Computed values

ordered Mg0.5Hg0.5S [P-4m2, No. 115], neutral magnesium self-interstitial, 32-atom cell, from the pure elements by PET-MAD-S 1.6 (machine-learned potential) → formation energy E_f 0.36 eV
Ti2ZrPb3O9 [Cmm2, No. 35], neutral vacancy on the oxygen sublattice (next to 1 Ti), 30-atom cell, from the pure elements by optB86b-vdW (remark: doubtful: it includes the strain energy of another functional's geometry) → formation energy E_f 5.51 eV